Relaxed structures from a DFT study of interstitial H near the interface of SiO2 on the polar faces of Al0.25Ga0.75N

They can include metastable forms and reference structures, such as a clean host or a free molecule. Learned potentials proposed many of the starting structures, and made any amorphous part.

A periodic cell (Al20Ga59H7N75O73Si33, charge +1), relaxed in HSE06:
267
Lattice="11.4786 0 0 -0.4415 11.4701 0 0.8757 -0.6175 24.9292" pbc="T T T"
N 8.522 7.165 0.508
N 2.343 8.826 0.476
N 4.661 11.063 0.608
N 9.446 4.149 0.701
N 3.332 5.707 0.741
N 0.201 6.436 0.731
N 5.449 7.932 0.713
N 6.273 4.885 0.763
N 1.929 0.415 0.893
N 10.414 1.125 0.948
N 7.267 1.9 0.888
N 1.076 3.386 0.869
N 10.794 9.555 0.866
N 7.822 10.325 0.885
N 4.175 2.683 0.963
Ga 10.333 7.703 1.241
Ga 4.131 9.301 1.233
Ga 3.788 0.841 1.331
Ga 8.066 5.393 1.255
Ga 1.963 7.026 1.283
Ga 7.253 8.508 1.316
Al 1.096 10.06 1.283
Ga 6.828 0.083 1.365
Ga 9.058 2.386 1.417
Ga 2.831 3.963 1.436
Ga 11.197 4.69 1.353
Al 5.058 6.167 1.388
Al 0.635 1.649 1.47
Ga 5.948 3.163 1.508
Al 9.532 10.85 1.452
N 8.091 5.439 3.248
N 10.332 7.715 3.226
N 4.161 9.225 3.24
N 1.158 9.977 3.213
N 6.825 0.084 3.322
N 3.781 0.85 3.308
N 0.68 1.639 3.337
N 11.225 4.684 3.302
N 5.059 6.214 3.293
N 2.027 7.01 3.273
N 7.213 8.477 3.272
N 9.505 10.789 3.329
N 9.031 2.4 3.366
N 5.961 3.198 3.422
N 2.861 3.991 3.374
Ga 2.003 0.321 3.876
Ga 10.382 1.119 3.935
Ga 9.449 4.205 3.929
Al 6.377 4.968 3.914
Al 3.314 5.744 3.911
Ga 0.224 6.475 3.877
Ga 8.572 7.211 3.885
Al 5.476 7.985 3.867
Al 2.441 8.755 3.889
Ga 10.843 9.493 3.866
Ga 7.719 10.27 3.908
Ga 4.627 11.014 3.927
Ga 7.266 1.871 3.966
Ga 4.175 2.651 3.951
Ga 1.085 3.431 3.952
N 2.002 0.333 5.83
N 6.397 4.962 5.813
N 3.293 5.751 5.819
N 8.6 7.23 5.84
N 5.481 8.021 5.789
N 2.477 8.736 5.827
N 10.85 9.505 5.828
N 10.39 1.108 5.882
N 7.261 1.838 5.905
N 4.177 2.646 5.898
N 1.06 3.436 5.89
N 9.513 4.209 5.884
N 0.263 6.442 5.86
N 7.698 10.306 5.874
N 4.662 11.001 5.906
Ga 9.049 2.395 6.449
Al 1.999 6.983 6.427
Ga 10.38 7.725 6.446
Ga 9.506 10.775 6.441
Al 6.838 0.086 6.46
Ga 3.758 0.838 6.471
Ga 0.692 1.617 6.471
Ga 5.964 3.18 6.476
Ga 2.843 3.956 6.454
Al 11.255 4.692 6.459
Ga 8.148 5.454 6.509
Ga 5.078 6.228 6.471
Ga 7.259 8.496 6.452
Al 4.211 9.246 6.459
Ga 1.136 10.027 6.455
N 2.016 6.976 8.345
N 6.847 0.11 8.36
N 3.736 0.881 8.434
N 0.738 1.571 8.432
N 9.055 2.382 8.379
N 5.94 3.212 8.437
N 2.877 3.921 8.396
N 11.266 4.664 8.354
N 10.371 7.744 8.396
N 7.247 8.465 8.413
N 4.268 9.22 8.413
N 1.168 10.087 8.437
N 9.525 10.763 8.403
N 8.111 5.431 8.471
N 5.139 6.213 8.459
Ga 10.398 1.119 8.936
Al 4.185 2.674 8.922
Ga 7.718 10.265 8.943
Ga 7.284 1.908 9.01
Ga 1.109 3.388 9.042
Ga 9.496 4.161 9.015
Ga 3.354 5.686 9.021
Ga 0.217 6.455 8.957
Ga 2.457 8.757 8.956
Ga 10.884 9.501 9.027
Ga 4.649 11.075 8.973
Al 2.036 0.359 9.079
Al 6.392 4.932 9.118
Ga 8.612 7.224 9.082
Al 5.563 7.948 9.055
N 4.152 2.713 10.753
N 10.392 1.12 10.876
N 9.514 4.089 10.932
N 0.276 6.494 10.887
N 7.76 10.277 10.88
N 7.328 1.91 10.971
N 1.054 3.3 11.011
N 3.292 5.722 10.997
N 8.642 7.224 11.025
N 5.541 7.997 11.017
N 2.509 8.713 10.981
N 10.929 9.544 11.014
N 4.638 11.037 10.98
N 2.054 0.382 11.058
N 6.376 4.912 11.09
Ga 9.531 10.785 11.239
Al 1.991 6.96 11.255
Al 4.246 9.265 11.257
Ga 6.897 0.112 11.522
Ga 3.883 1 11.534
Al 0.621 1.532 11.528
Al 9.087 2.36 11.547
Ga 11.268 4.683 11.539
Ga 5.876 3.067 11.556
Ga 2.835 3.89 11.626
Ga 8.221 5.394 11.627
Ga 10.425 7.726 11.733
Ga 7.352 8.52 11.671
Ga 1.227 10.025 11.702
Ga 5.048 6.197 11.787
O 5.014 1.952 13.008
H 2.878 3.818 13.149
O 9.367 2.037 13.23
O 6.98 -0.041 13.288
O 11.643 0.781 13.258
O 11.358 5.162 13.276
H 10.572 7.879 13.253
O 8.665 5.222 13.355
O 7.499 8.923 13.439
O 1.667 9.933 13.493
O 4.913 6.188 13.61
H 0.839 0.274 13.744
Si 10.122 0.989 14.144
Si 7.38 10.367 14.136
Si 10.04 5.252 14.185
O 8.941 11.017 14.217
O 3.093 7.814 14.436
Si 5.101 2.299 14.62
O 6.279 3.439 14.703
Si 2.61 9.352 14.686
O 3.971 10.25 14.692
Si 3.991 6.506 14.898
O 3.635 2.794 15.102
O 10.085 4.001 15.197
O 2.896 5.322 15.165
O 10.018 6.564 15.16
O 5.48 1.033 15.528
O 6.53 10.304 15.524
O 10.67 1.499 15.551
O 1.084 3.326 15.699
Si 2.62 3.854 15.797
O 7.629 5.671 15.798
Si 5.032 10.901 15.752
Si 6.988 4.168 15.986
Si 11.01 3.029 16.052
O 1.87 9.451 16.098
Si 8.84 6.706 16.244
O 4.844 6.73 16.303
O 8.558 8.304 16.471
O 8.003 3.115 16.67
O 10.851 9.662 16.655
O 5.76 4.396 17.015
O 4.508 10.555 17.235
Si 0.834 9.363 17.32
Si 9.382 9.432 17.31
O 2.901 3.894 17.358
O 8.509 10.785 17.506
O 10.475 3.122 17.585
Si 5.426 5.87 17.6
O 9.314 6.192 17.703
Si 8.896 3.022 18.03
O 0.9 7.895 18.022
O 6.776 6.349 18.415
O 1.24 10.519 18.392
O 4.274 5.688 18.71
Si 8.298 0.049 18.822
O 8.648 1.616 18.756
Si 3.04 4.634 18.766
O 9.764 8.994 18.826
Si 4.723 10.988 18.785
O 6.726 -0.165 18.924
Si 8.266 5.818 18.882
O 8.389 4.202 19.029
O 4.353 0.896 19.065
O 1.718 5.516 19.067
Si 1.257 7.038 19.363
O 4.272 9.747 19.742
O 3.312 3.413 19.774
Si 1.539 -0.375 19.91
O 2.022 1.159 20.089
Si 3.509 1.843 20.089
O 2.487 7.792 20.08
O 8.755 6.515 20.247
Si 9.78 9.896 20.183
O 8.486 10.847 20.157
O 11.435 6.901 20.325
O 11.036 10.899 20.334
Si 3.161 9.102 20.739
O 2.013 10.228 20.916
Si 10.019 7.148 21.042
O 9.803 8.738 21.293
O 4.349 1.884 21.468
O 5.83 -0.243 22.082
O 3.638 8.664 22.235
O 10.007 6.465 22.533
Si 5.26 1.165 22.572
O 5.388 4.224 23.232
O 6.138 8.643 23.194
O 11.482 4.32 23.294
O 1.592 7.306 23.285
O 10.257 1.921 23.398
O 6.441 1.954 23.361
O 8.805 4.096 23.419
O 2.787 4.683 23.375
O 7.386 6.247 23.432
O 1.583 0.856 23.533
Ga 6.049 10.389 23.525
O 8.238 -0.566 23.607
O 4.672 6.627 23.578
O 8.713 8.322 23.644
Si 2.746 8.362 23.575
O 4.16 0.648 23.726
Ga 7.04 3.717 23.73
Ga 1.232 5.566 23.699
Si 8.939 6.734 23.708
O 2.055 9.844 23.741
O 10.365 10.328 23.659
Si 10.242 3.464 23.811
Ga 11.315 0.576 23.89
Si 4.233 5.079 23.868
Si 6.152 7.243 23.867
Si 8.892 9.85 24.043
Si 2.761 -0.065 24.06
H 8.111 1.249 24.793
H 1.982 2.749 24.774
H 11.615 9.037 24.776
H 5.146 2.092 24.878

A periodic cell (Al20Ga59H7N75O73Si33, charge +1), relaxed in HSE06:
267
Lattice="11.4786 0 0 -0.4415 11.4701 0 0.8757 -0.6175 24.9292" pbc="T T T"
N 8.545 7.199 0.523
N 2.364 8.859 0.479
N 4.695 11.103 0.609
N 9.478 4.181 0.712
N 3.363 5.741 0.747
N 0.228 6.463 0.75
N 5.474 7.976 0.718
N 6.301 4.921 0.763
N 1.96 0.444 0.906
N 7.306 1.938 0.886
N 1.112 3.419 0.882
N 10.826 9.59 0.876
N 7.86 10.367 0.89
N 10.452 1.155 0.955
N 4.213 2.72 0.967
Ga 4.16 9.344 1.236
Ga 3.824 0.878 1.337
Ga 8.097 5.425 1.266
Ga 1.993 7.06 1.289
Ga 10.366 7.738 1.254
Ga 7.284 8.551 1.325
Al 1.129 10.092 1.302
Ga 6.862 0.122 1.367
Ga 9.097 2.418 1.428
Ga 2.868 3.999 1.447
Ga 11.23 4.72 1.372
Al 5.091 6.207 1.39
Al 0.671 1.683 1.484
Ga 5.988 3.202 1.51
Al 9.569 10.885 1.469
N 10.381 7.757 3.239
N 4.212 9.269 3.241
N 1.206 10.02 3.224
N 6.879 0.128 3.322
N 3.828 0.892 3.315
N 11.276 4.725 3.321
N 8.142 5.482 3.258
N 5.111 6.257 3.294
N 2.077 7.054 3.272
N 7.266 8.52 3.273
N 9.558 10.833 3.344
N 0.729 1.682 3.351
N 9.085 2.439 3.377
N 6.017 3.241 3.423
N 2.91 4.037 3.385
Ga 2.051 0.362 3.89
Ga 4.232 2.697 3.947
Ga 9.498 4.247 3.941
Al 6.428 5.013 3.922
Al 3.367 5.796 3.916
Ga 0.28 6.521 3.887
Ga 8.622 7.255 3.9
Al 5.533 8.028 3.87
Al 2.495 8.797 3.891
Ga 10.895 9.534 3.883
Ga 7.77 10.31 3.915
Ga 4.683 11.057 3.929
Ga 10.435 1.161 3.956
Ga 7.319 1.911 3.972
Ga 1.137 3.472 3.97
N 2.061 0.38 5.849
N 6.462 5.011 5.819
N 3.363 5.817 5.822
N 5.561 8.069 5.784
N 2.548 8.785 5.816
N 10.922 9.552 5.841
N 10.46 1.157 5.908
N 7.33 1.882 5.911
N 4.251 2.702 5.887
N 1.127 3.484 5.917
N 9.578 4.256 5.894
N 0.339 6.499 5.866
N 8.665 7.281 5.856
N 7.771 10.349 5.873
N 4.737 11.052 5.901
Ga 3.831 0.894 6.448
Ga 2.928 4.021 6.434
Al 4.284 9.289 6.448
Al 6.921 0.125 6.469
Ga 0.76 1.664 6.499
Ga 9.112 2.444 6.464
Ga 6.038 3.227 6.478
Al 11.318 4.76 6.458
Ga 8.213 5.504 6.518
Ga 5.152 6.29 6.484
Al 2.074 7.05 6.45
Ga 10.45 7.773 6.46
Ga 7.327 8.551 6.485
Ga 1.216 10.058 6.471
Ga 9.571 10.815 6.454
N 11.333 4.758 8.35
N 6.956 0.141 8.365
N 3.819 0.95 8.395
N 9.122 2.428 8.398
N 6.028 3.259 8.442
N 2.984 4.004 8.368
N 2.111 7.063 8.375
N 10.455 7.795 8.403
N 4.366 9.263 8.361
N 1.272 10.114 8.448
N 9.609 10.808 8.404
N 0.822 1.635 8.513
N 8.191 5.475 8.477
N 5.231 6.283 8.469
N 7.336 8.529 8.453
Ga 10.441 1.145 8.944
Al 4.268 2.735 8.904
Ga 4.725 11.107 8.912
Al 2.154 0.374 9.03
Ga 7.348 1.932 9.022
Ga 1.213 3.528 8.961
Ga 9.576 4.21 9.022
Ga 3.446 5.768 9.029
Ga 0.319 6.543 8.991
Ga 2.616 8.836 9.046
Ga 10.966 9.554 9.041
Ga 7.831 10.316 9.027
Al 6.468 4.99 9.119
Ga 8.698 7.269 9.085
Al 5.635 8.028 9.103
N 4.23 2.788 10.737
N 4.687 11.148 10.821
N 10.51 1.187 10.892
N 1.179 3.465 10.921
N 9.607 4.111 10.94
N 0.412 6.58 10.933
N 2.131 0.427 11.042
N 7.385 1.9 11.012
N 3.392 5.805 10.996
N 8.757 7.234 11.019
N 11.028 9.57 10.977
N 7.909 10.341 10.996
Al 0.776 1.694 11.065
N 6.451 4.952 11.089
N 5.657 8.057 11.051
N 2.74 8.832 11.089
Al 2.138 7.084 11.311
Ga 6.905 0.082 11.506
Ga 3.955 1.054 11.471
Ga 5.954 3.105 11.526
Ga 11.357 4.767 11.533
Ga 9.708 10.854 11.456
Al 9.162 2.374 11.556
Ga 2.944 3.987 11.605
Ga 8.299 5.419 11.612
Al 4.553 9.466 11.609
Ga 10.526 7.783 11.739
Ga 7.478 8.516 11.688
Ga 1.306 10.043 11.686
Ga 5.134 6.264 11.8
O 5.78 10.375 12.919
O 5.054 1.818 12.961
H 2.96 3.834 13.12
O 9.179 1.84 13.197
O 8.642 5.121 13.345
O 11.349 5.133 13.296
H 10.518 7.904 13.269
O 10.64 -0.322 13.354
O 7.6 8.677 13.523
O 1.297 9.592 13.477
O 4.848 6.147 13.621
H 10.725 10.47 13.812
Si 6.852 9.948 14.138
Si 9.576 0.702 14.219
Si 10.012 5.139 14.181
O 8.317 -0.277 14.456
O 2.98 7.691 14.482
Si 5.031 2.144 14.575
O 6.195 3.29 14.687
Si 2.302 9.17 14.669
O 3.487 10.286 14.656
Si 3.891 6.372 14.905
O 3.563 2.616 15.063
O 10.042 3.822 15.11
O 2.82 5.143 15.136
O 9.95 6.412 15.201
O 5.431 0.821 15.41
O 10.455 1.264 15.44
O 5.93 9.803 15.451
O 0.999 3.05 15.612
Si 2.515 3.661 15.747
Si 4.628 10.741 15.722
O 7.53 5.513 15.78
Si 10.904 2.776 15.943
Si 6.894 4.016 15.972
O 1.616 9.234 16.101
Si 8.729 6.55 16.233
O 4.731 6.555 16.326
O 8.379 8.137 16.434
O 7.926 2.962 16.619
O 10.629 9.557 16.625
O 5.667 4.217 17.007
O 4.125 10.525 17.224
O 2.753 3.72 17.319
Si 0.601 9.258 17.329
Si 9.164 9.284 17.275
O 8.248 10.61 17.434
O 10.392 2.884 17.491
Si 5.314 5.68 17.611
O 9.199 6.071 17.703
Si 8.821 2.844 17.974
O 0.684 7.818 18.069
O 6.665 6.144 18.44
O 1.019 10.449 18.36
O 8.513 1.447 18.697
Si 2.865 4.486 18.722
O 4.147 5.481 18.702
O 6.5 -0.261 18.8
Si 8.08 -0.098 18.753
O 9.563 8.869 18.788
Si 4.484 10.934 18.754
Si 8.176 5.646 18.884
O 8.349 4.029 18.984
O 1.562 5.412 18.961
O 4.174 0.86 19.069
Si 1.129 6.92 19.347
O 4.061 9.706 19.729
O 3.041 3.295 19.784
Si 0.888 10.958 19.908
O 2.41 7.622 20.038
Si 3.33 1.749 20.134
Si 9.57 9.779 20.139
O 8.241 10.683 20.093
O 1.88 0.987 20.184
O 8.674 6.327 20.257
O 11.343 6.782 20.349
O 10.804 10.813 20.284
Si 2.99 8.973 20.707
O 1.739 9.988 20.874
Si 9.914 7.034 21.033
O 9.639 8.621 21.242
O 4.246 1.845 21.465
O 5.82 -0.221 22.069
O 3.561 8.604 22.184
Si 5.237 1.186 22.551
O 9.962 6.434 22.551
O 5.399 4.264 23.229
O 6.119 8.683 23.192
O 6.428 1.992 23.307
O 11.496 4.343 23.297
O 1.548 7.346 23.337
O 10.285 1.94 23.413
O 8.814 4.091 23.43
O 2.8 4.727 23.385
O 7.386 6.281 23.45
O 1.613 0.884 23.543
Ga 6.068 10.434 23.517
O 8.261 -0.54 23.6
O 4.679 6.666 23.592
Si 2.737 8.378 23.581
O 10.388 10.352 23.64
Ga 7.046 3.74 23.725
Ga 1.237 5.59 23.72
Si 8.936 6.764 23.737
O 8.722 8.352 23.663
O 2.101 9.883 23.729
O 4.186 0.679 23.751
Si 10.26 3.485 23.822
Ga 11.346 0.597 23.899
Si 4.248 5.115 23.876
Si 6.158 7.286 23.876
Si 8.918 9.883 24.049
Si 2.788 -0.035 24.079
H 8.164 1.287 24.792
H 2.014 2.783 24.788
H 11.648 9.068 24.786
H 5.176 2.125 24.881

A periodic cell (Al20Ga59H7N75O73Si33, net moment 1 μB), relaxed in HSE06:
267
Lattice="11.4786 0 0 -0.4415 11.4701 0 0.8757 -0.6175 24.9292" pbc="T T T"
N 2.271 8.841 0.437
N 8.464 7.188 0.493
N 4.592 11.061 0.579
N 9.369 4.161 0.671
N 6.211 4.895 0.733
N 3.267 5.718 0.701
N 0.13 6.446 0.688
N 5.397 7.932 0.674
N 1.002 3.395 0.839
N 10.723 9.563 0.833
N 7.748 10.322 0.835
N 1.843 0.412 0.866
N 10.338 1.141 0.924
N 7.188 1.906 0.861
N 4.099 2.698 0.949
Ga 7.997 5.41 1.238
Ga 1.891 7.031 1.245
Ga 10.264 7.713 1.22
Ga 4.064 9.297 1.2
Ga 6.758 0.086 1.338
Ga 3.711 0.849 1.296
Ga 11.121 4.7 1.321
Ga 7.185 8.515 1.298
Al 1.018 10.063 1.27
Al 0.558 1.658 1.45
Ga 8.975 2.398 1.392
Ga 2.754 3.978 1.412
Al 4.988 6.174 1.359
Al 9.453 10.858 1.415
Ga 5.874 3.173 1.49
N 7.993 5.448 3.222
N 1.935 7.011 3.229
N 10.236 7.719 3.194
N 7.117 8.485 3.241
N 4.068 9.226 3.198
N 1.062 9.983 3.185
N 6.731 0.091 3.287
N 3.687 0.857 3.269
N 0.587 1.648 3.311
N 8.931 2.409 3.333
N 2.769 4 3.346
N 11.129 4.691 3.266
N 4.967 6.218 3.258
N 9.402 10.797 3.288
N 5.867 3.208 3.4
Ga 0.129 6.481 3.849
Al 5.38 7.987 3.844
Ga 10.738 9.501 3.833
Ga 1.911 0.33 3.854
Ga 10.28 1.127 3.9
Ga 7.167 1.877 3.949
Ga 4.08 2.656 3.931
Ga 0.992 3.443 3.928
Ga 9.351 4.213 3.904
Al 6.278 4.977 3.904
Al 3.223 5.75 3.89
Ga 8.471 7.22 3.865
Al 2.345 8.755 3.854
Ga 7.617 10.276 3.888
Ga 4.529 11.019 3.896
N 1.891 0.342 5.801
N 10.266 1.117 5.835
N 9.395 4.216 5.85
N 6.276 4.97 5.798
N 3.188 5.754 5.792
N 0.146 6.449 5.818
N 8.47 7.238 5.811
N 5.364 8.02 5.753
N 2.358 8.732 5.773
N 10.718 9.51 5.778
N 7.568 10.308 5.842
N 7.141 1.842 5.884
N 4.066 2.647 5.873
N 0.953 3.449 5.86
N 4.543 11.004 5.861
Al 6.709 0.087 6.446
Ga 0.563 1.626 6.43
Ga 8.931 2.402 6.43
Ga 2.739 3.962 6.441
Al 11.136 4.7 6.427
Al 1.885 6.982 6.399
Ga 10.252 7.73 6.408
Al 4.089 9.245 6.423
Ga 1.009 10.02 6.401
Ga 9.375 10.784 6.403
Ga 3.65 0.839 6.461
Ga 5.847 3.188 6.474
Ga 8.029 5.46 6.493
Ga 4.962 6.242 6.484
Ga 7.125 8.5 6.454
N 6.692 0.108 8.337
N 11.129 4.669 8.311
N 1.886 6.962 8.299
N 10.215 7.741 8.342
N 4.121 9.213 8.332
N 1.001 10.076 8.347
N 9.364 10.778 8.341
N 3.611 0.875 8.43
N 0.58 1.586 8.377
N 8.918 2.39 8.354
N 5.811 3.224 8.431
N 2.769 3.921 8.382
N 7.979 5.433 8.444
N 7.082 8.468 8.412
N 5.008 6.23 8.476
Ga 10.246 1.111 8.916
Al 4.069 2.677 8.935
Ga 0.077 6.469 8.905
Ga 2.317 8.768 8.919
Ga 7.573 10.272 8.932
Al 1.864 0.339 8.968
Ga 7.148 1.9 8.996
Ga 0.985 3.405 8.987
Ga 9.363 4.171 8.999
Ga 3.222 5.695 9.033
Ga 10.71 9.51 8.968
Ga 4.512 11.005 8.988
Al 6.27 4.947 9.133
Ga 8.459 7.228 9.067
Al 5.375 7.99 9.115
N 4.046 2.688 10.794
N 11.589 6.498 10.822
N 2.286 8.719 10.837
N 1.851 0.382 10.892
N 10.242 1.117 10.863
N 7.209 1.897 10.935
N 0.943 3.333 10.936
N 9.387 4.103 10.918
N 10.678 9.532 10.906
N 7.578 10.292 10.854
N 3.15 5.724 11.032
N 8.471 7.223 11.005
N 4.462 10.979 10.991
N 6.273 4.925 11.101
N 5.325 8.046 11.074
Ga 3.653 0.907 11.242
Al 1.824 6.985 11.199
Ga 9.34 10.789 11.295
Al 0.498 1.575 11.391
Ga 6.703 0.115 11.514
Al 8.951 2.372 11.517
Ga 11.154 4.703 11.485
Ga 5.794 3.078 11.595
Ga 2.705 3.883 11.646
Ga 7.168 8.531 11.641
Ga 8.123 5.411 11.676
Ga 10.26 7.745 11.671
Al 3.917 9.238 11.664
Ga 0.977 10.004 11.665
Ga 4.937 6.228 11.804
O 5.293 2.167 13.128
O 11.658 1.103 13.172
O 9.252 2.167 13.225
H 2.723 3.702 13.17
O 11.418 5.173 13.216
H 10.476 7.861 13.188
O 3.143 9.15 13.243
O 6.929 -0.085 13.272
O 8.745 5.304 13.38
O 7.56 8.934 13.39
O 4.975 6.228 13.641
H 0.908 0.939 13.783
O 9.043 11.089 13.875
Si 10.125 1.121 14.022
Si 7.476 10.396 14.035
Si 10.14 5.28 14.179
Si 5.378 2.375 14.72
O 6.484 3.558 14.945
Si 3.198 9.201 14.861
Si 4.341 6.338 15.118
O 4.24 10.396 15.092
O 3.863 2.713 15.207
O 10.285 4.021 15.195
O 3.133 5.237 15.243
O 10.185 6.561 15.202
O 3.672 7.773 15.383
O 10.721 1.501 15.46
O 6.895 10.415 15.548
O 5.871 1.152 15.65
O 1.292 3.216 15.647
Si 2.82 3.766 15.835
O 1.849 9.491 15.752
Si 5.436 11.039 15.94
Si 11.201 2.995 15.995
O 7.948 5.515 16.049
Si 7.305 4.021 16.249
O 5.363 6.251 16.398
Si 9.09 6.651 16.372
O 8.702 8.231 16.578
O 10.937 9.68 16.703
O 8.369 2.92 16.776
Si 1.007 9.393 17.141
O 3.074 3.827 17.407
Si 9.501 9.379 17.409
O 6.232 4.101 17.468
O 5.082 10.671 17.459
O 10.827 3.056 17.574
O 8.605 10.707 17.7
Si 5.802 5.616 17.833
O 9.655 6.207 17.825
O 1.108 7.964 17.949
Si 9.289 2.922 18.122
O 1.512 10.556 18.182
O 7.1 6.225 18.636
Si 3.222 4.632 18.777
O 4.533 5.589 18.818
O 9.129 1.552 18.934
O 9.907 8.883 18.898
Si 5.5 -0.377 19.009
Si 8.573 0.047 19.048
O 1.94 5.592 18.962
Si 8.63 5.748 18.996
O 8.82 4.136 19.095
O 4.563 0.937 19.185
O 7.005 0.078 19.323
Si 1.484 7.103 19.292
Si 1.752 -0.365 19.705
O 3.402 3.449 19.842
O 2.133 1.19 19.917
O 4.574 9.781 19.853
O 2.732 7.854 19.987
Si 3.601 1.876 20.103
O 11.264 10.857 20.132
Si 10.041 9.82 20.217
O 11.727 6.896 20.347
O 8.743 10.755 20.342
O 9.081 6.449 20.369
Si 3.356 9.149 20.721
O 2.218 10.294 20.763
Si 10.335 7.127 21.128
O 10.191 8.72 21.367
O 4.29 1.913 21.557
O 5.773 -0.227 22.102
O 3.653 8.701 22.261
Si 5.218 1.173 22.622
O 10.187 6.49 22.648
O 5.35 4.219 23.204
O 1.568 7.309 23.227
O 6.155 8.641 23.153
O 11.48 4.255 23.282
O 2.747 4.715 23.326
O 10.174 1.92 23.373
O 6.406 1.956 23.399
O 8.768 4.112 23.366
O 7.41 6.27 23.388
O 1.528 0.882 23.504
O 4.675 6.622 23.532
O 8.731 8.343 23.544
Si 2.688 8.391 23.546
Ga 5.999 10.374 23.523
O 8.181 -0.554 23.574
O 10.314 10.361 23.64
Ga 7.005 3.733 23.716
Ga 1.177 5.571 23.663
Si 8.963 6.763 23.683
O 1.974 9.864 23.669
O 4.109 0.638 23.757
Si 10.19 3.464 23.784
Si 4.195 5.089 23.827
Si 6.149 7.239 23.826
Ga 11.26 0.604 23.874
Si 2.689 -0.058 24.039
Si 8.841 9.864 23.999
H 1.905 2.754 24.745
H 11.547 9.046 24.743
H 8.023 1.26 24.767
H 5.078 2.123 24.868
